First-principles data

compound, symmetry, theory, ΔE (vs. Pna21 phase) [meV/atom]
MgZnO2, Pm, rigid-ion Morse (force field), 0.62